DFT results

A substitutional yttrium impurity at the zirconium site neighboring a substitutional niobium impurity at the zirconium site in monoclinic zirconia [No. 14] (charge +1, spin 1/2, about C1 symmetry, nucleus: Nb with 7 O at 1.89 to 2.28 Å, part of the defect, 3.69 Å from the atom with the most spin) was studied in DD-PBE0 on HSE06 geometries (remark: transition-metal guests' couplings missed their lab check), where its ⁹³Nb Fermi contact hyperfine coupling a_iso equals -1.99 MHz and its anisotropic hyperfine constant b of ⁹³Nb (A∥ = a + 2b) equals 0.37 MHz. A substitutional niobium impurity at the hafnium site neighboring a substitutional lanthanum impurity at the hafnium site in baddeleyite-type hafnium oxide (charge -1, spin 1/2, about C1 symmetry, nucleus: Nb with 7 O at 1.97 to 2.27 Å, part of the defect and with the most spin) was studied in PBEsol on HSE06 geometries (remark: transition-metal guests' couplings missed their lab check; much of the isotropic part may be the PAW potential's error; the PAW potential put a test molecule's isotropic part far off; the orbital term is left out, and may be large), where its ⁹³Nb Fermi contact hyperfine coupling a_iso equals -143 MHz.